First-principles data

r2SCAN predicts that a Ga atom (bonded to 4 O; 2.36 Å from the defect) at interstitial H (charge -1; as a hydroxyl; nearest metals Zn at 2.4 Å, Ga at 2.4 Å, Ga at 2.4 Å, Ga at 2.5 Å and Ga at 2.7 Å) in amorphous phase of In-Ga-Zn-O with 1:4:1 cation stoichiometry (remark: not checked against measurements; a learned potential made the glass; metals trap two of the electrons, and in HSE06 such forms are almost never as stable as charge +1; includes a lasting rearrangement of the glass; without the cell's charged background, about 0.2 eV higher per unit of positive charge; with the core hole its sign may differ) has an initial-state gallium 1s core-electron binding energy minus its mean value in the film without defects of 0.56 eV and a defect-induced initial-state shift in the Ga 1s binding energy of the same atom of 0.21 eV.

r2SCAN predicts that a Ga atom (bonded to 4 O; 3.63 Å from the defect) at an O vacancy holding one H (charge -1; as H on metal; the missing O was bonded to 2 In and 1 Ga; nearest metals In at 1.9 Å, In at 1.9 Å, Ga at 1.9 Å, In at 3.3 Å and Ga at 3.5 Å) in amorphous In-Ga-O with In:Ga = 1:2 (remark: not checked against measurements; a learned potential made the glass; metals trap two of the electrons, and in HSE06 such forms are almost never as stable as charge +1; without the cell's charged background, about 0.2 eV higher per unit of positive charge; with the core hole its sign may differ) has an initial-state gallium 1s core-electron binding energy minus its mean value in the film without defects of -0.03 eV and a defect-induced initial-state shift in the Ga 1s binding energy of the same atom of -0.14 eV.

r2SCAN gives a Ga atom (bonded to 4 O; 3.49 Å from the defect) at interstitial H (charge +1; as a hydroxyl; nearest metals Ga at 2.4 Å, Zn at 2.4 Å, Zn at 2.5 Å, Zn at 2.9 Å and Zn at 3.0 Å) in amorphous Ga-Zn-O with Ga:Zn = 1:2 (remark: not checked against measurements; a learned potential made the glass; includes a lasting rearrangement of the glass; without the cell's charged background, about 0.2 eV higher per unit of positive charge; with the core hole its sign may differ) an initial-state gallium 1s core-electron binding energy minus its mean value in the film without defects of -0.11 eV and a defect-induced initial-state shift in the Ga 1s binding energy of the same atom of 0.09 eV.

r2SCAN predicts that a Ga atom (bonded to 5 O; 3.12 Å from the defect) at an O vacancy holding two H (charge 0; as two H on metals; the missing O was bonded to 2 Ga and 1 Zn; nearest metals Ga at 1.7 Å, Ga at 1.9 Å, Zn at 2.0 Å, Zn at 3.0 Å and Ga at 3.1 Å) in amorphous Ga-Zn-O with Ga:Zn = 2:1 (remark: not checked against measurements; a learned potential made the glass; with the core hole its sign may differ) has an initial-state gallium 1s core-electron binding energy minus its mean value in the film without defects of 0.13 eV and a defect-induced initial-state shift in the Ga 1s binding energy of the same atom of 0.03 eV.

r2SCAN predicts that a Ga atom (neighbours O at 1.82, 1.88, 1.88, 1.99 and 2.18 Å; nearest metal Ga at 2.79 Å) in amorphous Ga2O3 (defect-free, quenched sample 7) (remark: not checked against measurements; a learned potential made the glass) has an initial-state gallium 1s core-electron binding energy minus its mean value in the film without defects of -0.23 eV.

r2SCAN predicts that a Ga atom (bonded to 4 O; 2.89 Å from the defect) at an O vacancy holding one H (charge +1; as H on metal; the missing O was bonded to 3 Ga; nearest metals Ga at 1.9 Å, Ga at 2.0 Å, Ga at 2.1 Å, Ga at 3.0 Å and Ga at 3.5 Å) in amorphous Ga-Zn oxide (Ga:Zn = 5:1) (remark: not checked against measurements; a learned potential made the glass; without the cell's charged background, about 0.2 eV higher per unit of positive charge; with the core hole its sign may differ) has an initial-state gallium 1s core-electron binding energy minus its mean value in the film without defects of -0.03 eV and a defect-induced initial-state shift in the Ga 1s binding energy of the same atom of -0.05 eV.

r2SCAN predicts that a Ga atom (neighbours O at 1.81, 1.82, 1.84 and 1.89 Å; nearest metal Zn at 3.03 Å) in amorphous Ga-Zn oxide (Ga:Zn = 1:1) (defect-free, quenched sample 8) (remark: not checked against measurements; a learned potential made the glass) has an initial-state gallium 1s core-electron binding energy minus its mean value in the film without defects of 0.34 eV.

r2SCAN gives a Ga atom (bonded to 4 O; 2.82 Å from the defect) at an O vacancy holding one H (charge +1; as H on metal; the missing O was bonded to 1 In and 2 Ga; nearest metals Ga at 1.9 Å, In at 2.3 Å, Ga at 2.8 Å, In at 3.5 Å and In at 3.6 Å) in amorphous In-Ga-O with In:Ga = 1:1 (remark: not checked against measurements; a learned potential made the glass; without the cell's charged background, about 0.2 eV higher per unit of positive charge; with the core hole its sign may differ) an initial-state gallium 1s core-electron binding energy minus its mean value in the film without defects of -0.27 eV and a defect-induced initial-state shift in the Ga 1s binding energy of the same atom of -0.12 eV.

r2SCAN predicts that a Ga atom (bonded to 5 O; 3.42 Å from the defect) at an O vacancy (charge +2; the missing O was bonded to 3 In; nearest metals In at 2.1 Å, In at 2.2 Å, In at 2.4 Å, Ga at 3.2 Å and In at 3.3 Å) in amorphous form of InGaZnO4 (remark: not checked against measurements; a learned potential made the glass; without the cell's charged background, about 0.2 eV higher per unit of positive charge; with the core hole its sign may differ) has an initial-state gallium 1s core-electron binding energy minus its mean value in the film without defects of 0.15 eV and a defect-induced initial-state shift in the Ga 1s binding energy of the same atom of 0.13 eV.

r2SCAN predicts that a Ga atom (bonded to 5 O; 3.90 Å from the defect) at interstitial H (charge -1; as H on metal; nearest metals Ga at 1.9 Å, Ga at 2.0 Å, In at 2.0 Å, Zn at 2.6 Å and In at 3.3 Å) in amorphous phase of In-Ga-Zn-O with 2:3:1 cation stoichiometry (remark: not checked against measurements; a learned potential made the glass; usually not the lowest form at this charge; without the cell's charged background, about 0.2 eV higher per unit of positive charge; with the core hole its sign may differ) has an initial-state gallium 1s core-electron binding energy minus its mean value in the film without defects of -0.03 eV and a defect-induced initial-state shift in the Ga 1s binding energy of the same atom of -0.15 eV.

r2SCAN gives a Ga atom (bonded to 4 O; 3.10 Å from the defect) at an O vacancy (charge +2; the missing O was bonded to 2 In and 2 Ga; nearest metals Ga at 1.7 Å, Ga at 2.2 Å, In at 2.5 Å, In at 2.9 Å and Ga at 3.1 Å) in amorphous In-Ga-O with In:Ga = 1:5 (remark: not checked against measurements; a learned potential made the glass; includes a lasting rearrangement of the glass; without the cell's charged background, about 0.2 eV higher per unit of positive charge; with the core hole its sign may differ) an initial-state gallium 1s core-electron binding energy minus its mean value in the film without defects of 0.27 eV and a defect-induced initial-state shift in the Ga 1s binding energy of the same atom of 0.20 eV.

r2SCAN predicts that a Ga atom (with a share of the trapped electrons; neighbours O at 1.94, 1.96 and 1.97 Å; nearest metal Zn at 2.61 Å; 1.34 Å from the defect) at an O vacancy (charge 0; the missing O was bonded to 2 Ga and 1 Zn; nearest metals Ga at 1.3 Å, Zn at 1.9 Å, Ga at 2.7 Å, Zn at 2.8 Å and In at 3.4 Å) in amorphous phase of In-Ga-Zn-O with 2:1:2 cation stoichiometry (remark: not checked against measurements; a learned potential made the glass; includes a lasting rearrangement of the glass; with the core hole its sign may differ) has an initial-state gallium 1s core-electron binding energy minus its mean value in the film without defects of 0.21 eV and a defect-induced initial-state shift in the Ga 1s binding energy of the same atom of 0.07 eV.

r2SCAN gives a Ga atom (bonded to 4 O; 3.27 Å from the defect) at interstitial H (charge -1; as a hydroxyl; nearest metals Ga at 2.5 Å, In at 2.7 Å, In at 3.0 Å, Ga at 3.1 Å and Zn at 3.1 Å) in amorphous phase of In-Ga-Zn-O with 1:2:1 cation stoichiometry (remark: not checked against measurements; a learned potential made the glass; it may ionize in a larger cell; metals trap two of the electrons, and in HSE06 such forms are almost never as stable as charge +1; without the cell's charged background, about 0.2 eV higher per unit of positive charge; with the core hole its sign may differ) an initial-state gallium 1s core-electron binding energy minus its mean value in the film without defects of -0.12 eV and a defect-induced initial-state shift in the Ga 1s binding energy of the same atom of 0.18 eV.